First-principles data

At the r²SCAN level, LiPt2Ga4 [R-3m] shows a net magnetic moment μ of 0.0 μ_B/atom.